[B3PW91] NaScO2 (space group R3m): calculated smallest valence-to-conduction band gap at the same k-point = 6.709 eV